Computed values

- free-standing h-BN monolayer with one H2S molecule on it and a four-atom pore (one N and its three neighbours removed) whose 6 edge atoms are replaced by O: rev-vdW-DF2 on r²SCAN+rVV10 geometries (remark: r2SCAN+rVV10 missed its lab check on the few such cases measured) E_ads (physisorption, negative = bound) -0.300 eV
- zinc-blende AlP (F-43m), Sb-for-Al substitution (Sb_Al): r²SCAN Q_Bader(Sb), q = +2 0.86 e, Q_Bader(Sb), q = +1 0.79 e, Q_Bader(Sb), q = 0 0.75 e
- gas-phase DEA channel SnF4(py) + e⁻ → F⁻ + SnF3(py), py: pyridine: ωB97M-V//ωB97X-D3(BJ) (remark: not checked against measurements) thermochemical threshold E_th(0 K) 1.45 eV
- interstitial B at the Σ7 (321)[-111] symmetric tilt grain boundary in CsCl-type NiAl, Γ = 1/0.92 atoms/nm²: r²SCAN (remark: not checked against measurements) ΔE_seg for the preferred segregation site, vs an interstitial site in bulk NiAl (<0 = bound) -2.81 eV
- c-In2O3, interstitial Pd (Pd_i): HSE06 (remark: a further charge may be stable; a lower state may be missing; this method missed its lab check) most positive stable charge state 4 e, lowest thermodynamically stable charge state 0.00 e
- c-Si, substitutional Mg (Mg_Si), q = -2, without phonon-carrier scattering: r²SCAN + T-matrix and Boltzmann transport (remark: this method missed its lab check on dopants that give free carriers) lattice thermal conductivity (LTC) with 1 × 10^17 defects/cm^3 at room temperature 164 W/m-K, κ_lat(300 K) at a defect concentration of 1×10¹⁸ cm⁻³ 161 W/m-K, 300 K lattice thermal conductivity at a defect density of 1E19 cm-3 142 W/m-K, lattice thermal conductivity at room temperature for a defect concentration of 1 × 10²⁰ cm⁻³ 89.6 W/m-K, lattice thermal conductivity (LTC) with 1 × 10^21 defects/cm^3 at room temperature 36.1 W/m-K
- amorphous phase of ZrO2, one Ne atom, single-cell bottleneck in a ring containing 4 zirconium and 4 oxygen atoms, center-to-nearest-atom distance 1.53 Å in the pristine glass, closest approach 2.11 Å between Ne and O: PBE0-D3(BJ) on r²SCAN+rVV10 geometries (remark: not checked against measurements; a learned potential made the glass) permeation barrier (highest point on the lowest-barrier path through the glass, relative to the free gas) 3.08 eV, bottleneck energy of the easiest diffusion path through the glass, relative to the most stable site 2.28 eV
- dissociative electron attachment to gas-phase NO2 yielding O⁻ and NO: B2GP-PLYP-D3(BJ)//ωB97X-D3(BJ) (remark: not checked against measurements) thermochemical threshold E_th(0 K) 1.73 eV